V<sub>4</sub>Mo in R-3m (at 8 gigapascals) was studied in TM, where its atomic volume equals 13.2 Å^3/atom. Within r2SCAN, BaSrPtCl in P2<sub>1</sub>/m (remark: without LO-TO splitting) is found to have a highest-frequency Γ mode without LO–TO splitting of 138 cm-1.